Crystal; Symmetry; System; Method; Remark; Result
SiO2 on Si(001); -; Si dangling bond (backed by three Si, a model of the Pb1 centre) near the interface, 0.6 Å into the Si from interface 2, total charge 0, reaction: Si-H + H2S → Si-SH + H2; r2SCAN+rVV10 + transition-state theory with a kT/h prefactor; "one path at one site in one model; not checked against measurements"; "common logarithm of the zero-point-corrected back-reaction rate in s⁻¹ at 125 °C -10.1; common logarithm of the zero-point-corrected back-reaction rate in s⁻¹ at 400 °C -0.5"
amorphous InGaZnO4 (cooled at 270 K/ps); -; "Zn atom (bonded to 3 O; to 4 O without the defect; 2.15 Å from the defect) at an O vacancy with one H 3.6 Å away (charge -1; as H on metal; the missing O was bonded to 2 In and 1 Ga; the metals nearest to the vacant site are Zn at 1.5 Å, In at 1.9 Å, Zn at 2.1 Å, Zn at 2.6 Å and Ga at 3.0 Å)"; DFT (r2SCAN); "such values missed their lab check; a learned potential made the glass; metals trap two of the electrons, and in HSE06 such forms are almost never as stable as charge +1; includes a lasting rearrangement of the glass; the sign means little, as η is near 1"; "zinc-67 quadrupolar coupling C_Q 46.1 MHz; EFG tensor asymmetry 0.97"
(100) HfF₄; -; ligand transfer F* + Ga(CH3)3 → CH3* + GaF(CH3)2, which hands CH3 to a top Hf atom (originally bonded to 6 F), 1.52 nm^2 surface supercell; r2SCAN+rVV10; "this method missed its lab check on barriers; a lower path may exist; a more strongly bound state lies off this path"; highest overall barrier between any state and a later state, with the desorption step counted 2.06 eV
(110) NiF₂; -; reaction NiH* + F* + SiH4(g) → NiH2* + SiH3F(g) at a top Ni atom (originally bonded to 5 F), 1.20 nm^2 surface supercell; r2SCAN+rVV10; not checked against measurements; ΔE_rxn for the ligand-uptake step 0.20 eV
amorphous In-Ga mixed oxide with a molar In-to-Ga ratio of 1:1; -; O atom (bonded to 1 In and 2 Ga at 1.88 to 2.26 Å) (the lower in coupling of 2 such), defect-free, melt-quenched sample 5; DFT (r2SCAN); "such values missed their lab check; a learned potential made the glass"; "electric quadrupole coupling constant C_Q of the O-17 nucleus 3.09 MHz; EFG tensor asymmetry 0.31"
amorphous In-Ga-Zn oxide (In:Ga:Zn = 1:2:1); -; "O atom (neighbours Ga at 1.83 Å (which has 4 O), Ga at 1.85 Å (5 O), Zn at 1.97 Å (4 O), Ga at 2.31 Å (4 O); 3.03 Å from the defect) at an O vacancy (charge 0; the missing O was bonded to 1 In and 2 Ga; nearest metals Ga at 1.5 Å, Ga at 1.6 Å, In at 2.3 Å, Zn at 2.9 Å and Zn at 2.9 Å)"; HSE06 on r2SCAN geometries; "such values missed their lab check; a learned potential made the glass"; "electric quadrupole coupling constant C_Q of the O-17 nucleus -2.89 MHz; EFG tensor asymmetry 0.37"
alpha-quartz SiO2; P3221; C on Si's site next to S on O's site, charge +1, spin 1/2, about C1 symmetry, nucleus: O with 2 Si at 1.61 Å, 3.29 Å from the atom with the most spin; PBEsol on HSE06 geometries; -; "¹⁷O isotropic hyperfine coupling constant -6.78 MHz; axial component of the ¹⁷O hyperfine tensor, (A∥ − A_iso)/2 -2.31 MHz; ¹⁷O quadrupole coupling constant -4.99 MHz; Voronoi spin population of the atom 0.020 electrons"
gaseous MnCp(CO)2(N2); -; name: dicarbonyl(cyclopentadienyl)(dinitrogen)manganese; G0W0@ωB97X-D3(BJ)//ωB97X-D3(BJ); not checked against measurements; "negative of the energy of occupied level 13 relative to vacuum, counted from the highest, degenerate levels grouped 16.3 eV; negative of the energy of occupied level 14 relative to vacuum, counted from the highest, degenerate levels grouped 18.0 eV; negative of the energy of occupied level 15 relative to vacuum, counted from the highest, degenerate levels grouped 18.2 eV; negative of the energy of occupied level 16 relative to vacuum, counted from the highest, degenerate levels grouped 18.3 eV; negative of the energy of occupied level 17 relative to vacuum, counted from the highest, degenerate levels grouped 18.5 eV; negative of the energy of occupied level 18 relative to vacuum, counted from the highest, degenerate levels grouped 18.5 eV"
wurtzite AlN co-doped with Li (4.17% of cation sites) and P (4.17% of cation sites); -; zero stress, one Al₄₄Li₂P₂N₄₈ SQS supercell, coherent switching path through the planar layered-hexagonal structure; DFT-PBEsol; "the same calculation in r2SCAN+rVV10 missed its lab check; real films switch at far lower fields"; "forward intrinsic coercive field (maximum-slope estimate from the switching path) 26.6 MV/cm; ideal coercive field from the steepest point of the switching energy profile, backward 26.4 MV/cm"
hydroxylated anatase TiO2(001), with 4.7 terminal OH per nm²; -; "Cl atom (in Cl3Ti; bonded to Ti, and to Ti of the surface) of the adsorbed product of the step O-H* + TiCl4 → O-TiCl3* + HCl, coverage 0.78 per nm²"; PBEsol ΔSCF on r2SCAN+rVV10 geometries; "not checked against measurements; the real surface's full reconstruction is left out; the product may have lower forms"; Cl 2p3/2 core-level shift (CLS) from the line of Cl bound to Ti in gas-phase TiCl₄ -2.08 eV
amorphous Ga-Zn mixed oxide with a molar Ga-to-Zn ratio of 5:1; -; "O atom (bonded to 3 Ga; 2.81 Å from the defect) at interstitial H (charge -1; as a hydroxyl; nearest metals Ga at 2.4 Å, Zn at 2.5 Å, Zn at 2.5 Å, Ga at 2.6 Å and Ga at 2.7 Å)"; DFT (r2SCAN); "such values missed their lab check; a learned potential made the glass; metals trap two of the electrons; includes a lasting rearrangement of the glass"; "electric quadrupole coupling constant C_Q of the O-17 nucleus 5.84 MHz; EFG tensor asymmetry 0.19"
fluorinated (1̄11) face of monoclinic-phase HfO₂ carrying 18.3 fluorine atoms per square nanometer; -; "C atom (bonded to O and Co; C-O 1.14 Å, C-Co 1.73 Å) of intact adsorbed CoCp(CO)2, at a coverage of 0.76/nm²"; r2SCAN+rVV10; "the surface is metastable, as it has a lower form; a bond of the surface opens"; perpendicular height above the outermost heavy atom of the adsorbate-free substrate 2.6 Å
zinc-blende GaP; F4̄3m; Pd_Ga defect, charge 0, spin 3/2, about Td symmetry, nucleus: Ga with 4 P at 2.36 to 2.37 Å, 3.84 Å from the atom with the most spin, mean of 12 alike; r2SCAN on HSE06 geometries; "the ground state is unsure; the isotropic part lacks core polarization; in a test radical the isotropic part was over 25% off the all-electron value"; "A_iso(⁶⁹Ga) 6.93 MHz; Ga-69 dipolar hyperfine constant A_dip (A∥ = A_iso + 2A_dip) 1.70 MHz"
Ga on Hf's site near the interface of amorphous HfO2 on amorphous In3GaZn2O8; -; 1.9 Å into the amorphous HfO2 from interface 1, at a site bonded to 8 O; hybrid DFT (HSE06); "one site in one model; includes a wider rearrangement of the stack; involves a charge at which the stack's own anions bond to each other; not converged with the cell's size; this method missed its lab check"; "trap energy ET − EV for the +1/-1 transition, with respect to the a-In₃GaZn₂O₈ valence band 1.38 eV; E_CBM(a-In₃GaZn₂O₈) − ε(+1/-1) 0.89 eV; trap energy ET − EV for the +1/-1 transition, with respect to the a-HfO₂ valence band 1.81 eV; E_CBM(a-HfO₂) − ε(+1/-1) 3.74 eV"
the aqueous equilibrium [Hf(OH)2(H2O)6]²⁺ + C6H6O3 ⇌ [Hf(C6H5O3)(OH)(H2O)4]²⁺ + 3 H2O; -; ligand, in any protonation state: maltolate; LC-ωPBE-D3(BJ)/SMD//B3LYP-D4 with no outer waters; not checked against measurements, and ωB97M-V/SMD's mean absolute error on binding constants is 9.3 log units; log10(Keq) at T = 25 °C 13.1
clean Ge(100)-p(2×2) with buckled dimers; -; S atom (bonded to H and C, and to Ge of the surface) of intact adsorbed BuSH, at a coverage of 0.78/nm²; r2SCAN on r2SCAN+rVV10 geometries; less sure, as electrons probably drifted into a level that the hole pulls down; "final-state Bader charge of S, including the core-hole charge -0.10 e; Bader electrons gained by the adsorbate upon core-hole creation (overestimates the charge transfer) 0.41"
gaseous Mo(CO)2; -; name: dicarbonylmolybdenum; B2GP-PLYP-D3(BJ)//ωB97X-D3(BJ); "this method's mean absolute error is over its lab check's limit; a ground state's spin is unsure"; EA_ad 1.35 eV
reaction of the F⁻ anion with Hf(OH)₃–OHf(OH)₃ (model compound for HfO₂) that cleaves the Hf–O linkage in water; -; with 2 extra explicit water molecules and 1 M etchant, route where the new group first attaches to the metal; ωB97M-V/C-PCM//B3LYP-D4; "this method missed its lab check; includes the metal's uptake of water; the metal may hold too few waters; forms with a further bridge, which can be much lower, were left out"; relative Gibbs energy of the post-reaction complex (25 °C, separated reactants as zero) -105.8 kJ/mol
reaction N2H4* → 2 NH2* on Ir(211) precovered with 1.6 (MeCp) per nm²; -; cell cross-section 1.82 nm^2; harmonic transition-state theory on optB88-vdW//rev-vdW-DF2; the same calculation in rev-vdW-DF2 missed its lab check on clean surfaces' barriers; "log10 of the rate constant of the forward reaction in s⁻¹ at 200 °C 12.4; log10 of the rate constant of the forward reaction in s⁻¹ at 300 °C 12.6; log10 of the rate constant of the forward reaction in s⁻¹ at 400 °C 12.7; log₁₀(k_−1/s⁻¹), reverse step, per site with θ = 1 for each reacting adsorbate, T = 300 °C -10.0"
gas-phase oxidative addition Rh(acac) + Cl2 → Rh(acac)Cl2; -; acac: acetylacetonate; ωB97M-V//ωB97X-D3(BJ); "this method missed its lab check on transition metals' reaction enthalpies; a ground state's spin is unsure"; "reaction enthalpy ΔHr (298 K) -297.9 kJ/mol; ΔGr at 1 bar and 100 °C -240.9 kJ/mol; ΔGr at 1 bar and 200 °C -225.1 kJ/mol; ΔGr at 1 bar and 300 °C -209.4 kJ/mol; ΔGr at 1 bar and 400 °C -193.8 kJ/mol"
V₂N; P3̄1m; Ptᵢ defect; DFT (r2SCAN); -; "Bader charge on Pt -1.75 e; Pt site moment, m(Pt) 0 μB; defect relaxation volume 20.9 Å³; d_min(Pt-V) 2.26 Å"
N2H4 adsorbed on GaN(0001), with OH on three in four of the top Ga atoms and H2O on the rest; -; coverage 0.95 per nm², intact; HSE06-D3//r2SCAN+rVV10; "not checked against measurements; the slab has an unscreened polarization field; the surface is metastable, as it has a lower form; at best metastable, as a reacted form is lower in r2SCAN+rVV10"; adsorption energy E_ads (negative = exothermic) -0.84 eV
amorphous In-Ga oxide (In:Ga = 1:5); -; In atom (bonded to 5 O at 2.07 to 2.29 Å), defect-free, quenched sample 6; DFT (r2SCAN); "such values missed their lab check, which had only other elements; a learned potential made the glass"; "quadrupole coupling constant C_Q of ¹¹⁵In -282 MHz; EFG tensor asymmetry 0.81"
bare θ-TaN(0001), ending in Ta; -; "surface Ta atom (bonded to 3 N, and to C of the adsorbate; level with the adsorbate-free surface's top heavy atom) beside reacted HCOOH (split into CH2O (on Ta) and O (on Ta)), at a coverage of 1.12/nm²"; RPBE ΔSCF on r2SCAN+rVV10 geometries; "its lab check passed, but had no case like this; the surface is metastable, as it has a lower form; other products may be lower"; tantalum 4f7/2 core-electron binding energy shift (ΔCEBE) from the same level in the substrate -0.94 eV